First-principles data

When the gas-phase dissociative ionization e⁻ + ZnMe(CH2tBu) → Zn(CH2tBu) + CH3⁺ + 2 e⁻ is calculated with B2GP-PLYP-D3(BJ)//ωB97X-D3(BJ) (remark: not checked against measurements), the thermodynamic threshold (T = 0 K) is 12.80 eV.
We ran transition-state theory on rev-vdW-DF2//r2SCAN+rVV10 on RuO4 adsorbed on a full inhibitor layer of butylphosphonic acid (bound by BuPO3H2 → PC4H10O3* + ½ H2; 5.6 per nm²) on clean (100) surface of TiN (1.78 nm² cell, gas at 10 Pa) (remark: not checked against measurements; its electronic state is in doubt; the adsorbed precursor is ionized, so this holds only at about one per cell; with estimated vibrations) and found that its base-10 logarithm of the equilibrium fractional coverage of the intact adsorbate at 250 °C, without reactions is -5.9.
When the gas-phase reaction [SbF3]2 → 2 SbF3 is calculated with ωB97M-V//PBE0-D3(BJ) (remark: not checked against measurements; the dimer is a loose pair), the ΔH_diss at 298 K is 46.3 kJ mol⁻¹, the ΔG_rxn at 298 K and 1 bar is 3 kJ mol⁻¹, the ΔG_rxn at 500 K and 1 bar is -30 kJ mol⁻¹ and the ΔG_rxn at 700 K and 1 bar is -63 kJ mol⁻¹.
We ran r2SCAN-D4//ωB97X-D3(BJ) on the gas-phase dissociative ionization e⁻ + AlMe(NCO) → Al(NCO) + CH3⁺ + 2 e⁻ (remark: not checked against measurements) and found that its thermodynamic threshold (T = 0 K) is 11.81 eV.